DFT results

Hf–Hg pair (neutral atoms, isolated), lowest electronic state identified; scalar-relativistic r²SCAN; ε_HOMO(R = 1.6 Å) -4.07 eV; ε_HOMO(R = 1.8 Å) -3.79 eV; ε_HOMO(R = 2 Å) -3.64 eV; ε_HOMO(R = 2.2 Å) -4.22 eV; ε_HOMO(R = 2.4 Å) -4.16 eV; ε_HOMO(R = 2.6 Å) -4.08 eV